DFT results

1. MgZnGe<sub>2</sub>O<sub>6</sub> (space group C2/c, #15): DFT (LDA) (remark: doubtful: it includes the strain energy of another functional's geometry) energy of mixing ΔE<sub>mix</sub> (reference states: MgGeO<sub>3</sub> and ZnGeO<sub>3</sub>, both in space group C2/c) -1.381 meV atom⁻¹